Within r²SCAN on r²SCAN+rVV10 geometries, a Cl atom (in Cl3Si; bonded to Si; Cl-Si 2.09 Å; one of 2 alike) of the adsorbed product of the step N-H* + SiCl4 → N-SiCl3* + HCl on AlN(10-10) with one NH2 on each surface Al atom and one H on each surface N atom (coverage 1.08 × 10¹⁴ cm⁻²) (remark: the product may have lower forms) is found to have a net Bader charge of the chlorine atom in the ground state of -0.76 e, a final-state partial charge on Cl from Bader analysis, including the charge of the core hole of 0.02 e, an adsorbate's uptake of Bader electrons in response to core ionisation (overstates the charge transfer) of 0.17 and a range of initial-state Cl 2p3/2 core-level shifts among like atoms (max − min) of 0.34 eV. Within DFT-r2SCAN, the Mn-O pair (Mn on Al's site and interstitial O) in RuAl (Pm-3m) (CsCl type structure, 108-site supercell, 1.95 Å apart, sharing no host neighbours, O beside 1 Al) is found to have a magnetic moment on the Mn atom of 3.09 μB and a magnetic moment on the O atom of 0.03 μB. Within DFT-r2SCAN, VAl3 (I4/mmm) (D022 structure, in tension along [100], other stresses relaxed) (remark: run without spin, though a magnetic state lies lower at the highest stress; past the first instability in r2SCAN) is found to have a minimum V–Al distance at maximum stress among atoms that are neighbors in the unstrained crystal of 2.65 Å, a longest V-Al distance at maximum stress among pairs that are neighbours in the undeformed lattice of 3.05 Å, a min. Al-Al distance at max. stress (neighbors defined at zero strain) of 2.77 Å and a largest separation of initially neighboring aluminum atoms at the highest stress reached of 2.94 Å. Within PBEsol ΔSCF on r²SCAN+rVV10 geometries, an O atom (bonded to C, and to Hf of the surface; accepting an H bond from N) of intact adsorbed CO2 on aminated monoclinic HfO2(001), with 3.8 bridging NH2 and 3.8 bridging OH per nm² (coverage 0.95 per nm²) (remark: its lab check passed, but had no case like this; the surface is metastable, as it has a lower form; at best metastable, as a reacted form is lower) is found to have a BE(O 1s) relative to E_vac of the surface prior to adsorption (single-line experimental calibration) of 535.92 eV and an O 1s BE shift from the substrate signal of 1.11 eV. An O atom (bonded to 4 Zn; 3.32 Å from the defect) at an O vacancy (charge 0; the missing O was bonded to 2 In and 2 Zn; nearest metals In at 1.7 Å, Zn at 1.9 Å, Zn at 2.1 Å, In at 2.9 Å and Zn at 3.2 Å) in amorphous indium-zinc oxide (1:5 In:Zn) was studied in DFT-r2SCAN (remark: not checked against measurements; a learned potential made the glass; it may ionize in a larger cell; with the core hole its sign may differ), where its initial-state O 1s core-level binding energy shift relative to the O average in the defect-free film equals 0.14 eV and its O 1s BE shift (initial state only, same atom, defective minus pristine) equals 0.15 eV. Within r²SCAN+rVV10, the ligand transfer F* + AlCl(CH3)2 → CH3* + AlFCl(CH3), which hands CH3 to the added Ga atom (originally bonded to 6 F) on GaF3(01-12) surface with one added formula unit of GaF3 (in-plane supercell area: 2.01 nm2) is found to have a C-Ga distance of the newly formed bond in the product of 1.92 Å. The ligand transfer F* + B(OCH3)3 → OCH3* + BF(OCH3)2, which hands OCH3 to a top Ga atom (originally bonded to 3 F and 2 O) on fluorinated β-Ga2O3(010), θ(F) = 11.6 nm⁻² (in-plane supercell area: 1.37 nm2) was studied in r²SCAN+rVV10 (remark: the surface is metastable, as it has a lower form), where its ZPE correction to the adsorption energy before reaction equals 0 eV and its zero-point correction to ΔE_r, non-interacting reactants to non-interacting products equals 0.01 eV. Within r²SCAN+rVV10, a 6-atom Sb cluster on the hydroxylated α-Al2O3(0001) surface (bridging OH density 15.3 nm⁻²) (adsorption only, no surface reaction) (remark: this method missed its lab check; the flat form isn't level) is found to have an energy of the heaped or upright form relative to the flat-lying form of -1.76 eV. Within LC-ωPBE-D3(BJ)/SMD//B3LYP-D4, Ta–O bond cleavage in TaO(OH)2-OTaO(OH)2 (a cluster model of Ta2O5) by HF in aqueous solution (1 more explicit water molecule(s), etchant 1 M, mechanism in which the metal first takes up the new group) (remark: this method missed its lab check; the change with temperature is unreliable; the metal has fewer neighbors than in many solids, so may react far more easily than its film; the metal may hold too few waters; ωB97M-V's barriers on metals are below measured ones; forms with a further bridge, which can be much lower, were left out) is found to have a log10 of the pseudo-first-order Eyring rate constant per bond in s⁻¹ at 80 °C and 1 mol/L etchant of 4.1. the elementary step CH3CH2I* → CH3CHI* + H* over Ru(0001) in the presence of 1.3 adsorbed PhEt molecules per nm² (1.59 nm² cell, PhEt: ethylbenzene) was studied in optB88-vdW//rev-vdW-DF2 (remark: the same calculation in rev-vdW-DF2 missed its lab check on clean surfaces' barriers; any barrier to entering the layer is left out; further bonds break past the saddle; the top lies below the separated reactants or products), where its E_TS relative to the gas-phase reactant equals -0.25 eV. Within rev-vdW-DF2, C2H5-covered Al-terminated Ni2Al3(10-11) (periodic surface cell of 1.21 square nanometres) (remark: a forced packing, past saturation) is found to have a work function at an adsorbate density of 9.1 nm⁻² of 4.26 eV, a mean Bader partial charge summed over each adsorbate, at 9.1 adsorbates per square nanometer of -0.69 e, a work function at an adsorbate density of 9.9 nm⁻² of 4.19 eV and a mean Bader partial charge summed over each adsorbate, at 9.9 adsorbates per square nanometer of -0.69 e. A Cl atom (in Cl2HO3Si; bonded to Si; one of 2 alike) of the adsorbed product of the step O-SiHCl2* + O3 → O-SiCl2(OOOH)* (earlier: SiHCl3 binds at O-H and loses Cl as HCl) on α-cristobalite SiO2(101) with 4.9 single silanols per nm² (coverage 0.61 per nm²) was studied in r²SCAN+rVV10 (remark: the product may have lower forms), where its bonded Cl–Si distance equals 2.01 Å and its height relative to the topmost heavy atom of the surface before adsorption equals 2.7 Å.